Calculated properties

Within r2SCAN+rVV10, tetragonal Cs₅I₄F (space group I4) is found to have a cesium 5p occupation number per atom of 6.0, a centroid of the occupied Cs 5p PDOS (E_VBM = 0) of -7.02 eV, an iodine 5p occupation number per atom of 5.7, a centroid of the occupied I 5p PDOS (E_VBM = 0) of -0.44 eV, a fluorine 2p occupation number per atom of 5.9 and a centroid of the occupied F 2p PDOS (E_VBM = 0) of -1.69 eV.
Within r2SCAN+U, triclinic UIn₃Br₇ (space group P1) is found to have a bromine 4p occupation number per atom of 5.3 and a centroid of the occupied Br 4p PDOS (E_VBM = 0) of -2.36 eV.